Computed values

Calculations on a neutral vacant phosphorus site in FeLiP [P4/nmm, no. 129] (24-site supercell) with PBEsol yield an avg. 1NN radial relaxation around the defect (+ outward, − inward) of -0.131 Å and a displacement d$_{max}$ of the most displaced host atom of 0.131 Å.